First-principles data

Compound & Space group & System & lab value & Method & Remark & Specific surface energy [J/m^2] \\
\hline
tetragonal lanthanum dicarbide (110) & - & 11.2 Å thin film & - & LDA & doubtful: it includes the strain energy of another functional's geometry & 0.77 \\
titanium niobium molybdenum nitride (TiNb$_2$MoN$_4$) & #187 & (11$\bar{2}$0) slab, 4.4 Å thin film & - & r2SCAN & doubtful: it includes the strain energy of another functional's geometry & 2.56 \\
BAlAsSb (11$\bar{2}$0) & #160 & 5.8 Å thin film & - & PBE & - & 0.78 \\
Nb$_2$CN (001) & #59 & 6.3 Å thin film & - & PBE & doubtful: it includes the strain energy of another functional's geometry & 1.91 \\
beta-YDS (110) & - & 5.4 Å thin film & - & PBEsol & - & 1.14 \\
γ-tellurium dioxide (001) & - & 17.6 Å thin film & - & r2SCAN+D3(BJ) & doubtful: it includes the strain energy of another functional's geometry & 0.71 \\
Cs$_2$TiCl$_4$Br$_2$ (110) & #44 & 18.0 Å thin film & - & PBE & doubtful: it includes the strain energy of another functional's geometry & 0.04 \\
β-Si3N4 & P63/m & (0001) surface, 7.3 Å film & Si3N4 (phase not stated): mean surface energy = 1.8 J/m² (clean powder) & PBE+D3(BJ) & doubtful: it includes the strain energy of another functional's geometry & 3.03 \\
potassium lanthanum hafnium oxide (KLaHf$_2$O$_6$) & #44 & (100) slab, 8.8 Å thin film & - & SevenNet-0 (machine-learned potential) & doubtful: the cells may differ in a second way, such as a distortion that only some of them made, so their differences needn't come from the stated change & 1.12 \\
AlSb (aluminum antimonide) & - & (110) slab, 17.4 Å thin film & - & MACE-MPA-0+D3(BJ) (machine-learned potential) & - & 0.74 \\
NiSi & Pmmn & (010) surface, 6.5 Å film & - & PBE & doubtful: it includes the strain energy of another functional's geometry & 1.65 \\
Fe$_2$SeTe (11$\bar{2}$0) & #187 & 6.0 Å thin film & - & PBE & - & 0.55 \\
platinum palladium telluride (PtPdTe$_4$) & #14 & (001) slab, 13.3 Å thin film & - & SevenNet-l3i5 (machine-learned potential) & - & 0.14 \\
gallium aluminum antimonide (GaAl$_4$Sb$_5$) & #44 & (100) slab, 8.7 Å thin film & - & AM05 & doubtful: it includes the strain energy of another functional's geometry & 0.59 \\
CoPtNi intermetallic & #44 & (010) slab, 5.4 Å thin film & - & EAM (force field) & - & 2.40 \\
MgHg$_2$ intermetallic & #12 & (001) slab, 13.5 Å thin film & - & PBE & doubtful: it includes the strain energy of another functional's geometry & 0.95 \\
PbCdSTe (11$\bar{2}$0) & #160 & 8.5 Å thin film & - & PBEsol & doubtful: it includes the strain energy of another functional's geometry & 0.24 \\
MoCrSi2 & P21 & (001) surface, 9.4 Å film & - & SevenNet-0 (machine-learned potential) & - & 1.69 \\
TiNbCN & R3m & (11-20) surface, 7.6 Å film & - & PBEsol & - & 3.20 \\
ScVMnCo intermetallic & #99 & (110) slab, 6.2 Å thin film & - & PBEsol & doubtful & 2.28 \\
BiPO$_4$ (bismuth(III) phosphate) & #63 & (100) slab, 10.5 Å thin film & - & LDA & - & 0.56 \\
gamma-TiCu (100) & #129 & 4.7 Å thin film & - & RPBE & - & 1.81 \\
AuAgAl intermetallic & #160 & (11$\bar{2}$0) slab, 4.4 Å thin film & - & r2SCAN+rVV10 & doubtful: it includes the strain energy of another functional's geometry & 1.31 \\
W$_3$Mo intermetallic & #166 & (0001) slab, 3.7 Å thin film & - & r2SCAN & doubtful: it includes the strain energy of another functional's geometry & 3.57 \\